When one CO molecule in glassy GeS2 (at one cell's bottleneck, centred 2.85 Å from the nearest atom of the undisturbed glass, closest contact C to S 3.21 Å) is calculated with transition-state theory on r2SCAN+rVV10 (remark: not checked against measurements; a learned potential made the glass; the barrier is only a lower bound for its path; uncertain by an order of magnitude or more; a real film may be far more permeable), the log10 P at 25 °C for that cell (dilute-gas permeability P in mol/(m·s·Pa)) is -27.0, the log10 P at 200 °C for that cell (dilute-gas permeability P in mol/(m·s·Pa)) is -22.2 and the log10 P at 400 °C for that cell (dilute-gas permeability P in mol/(m·s·Pa)) is -19.8.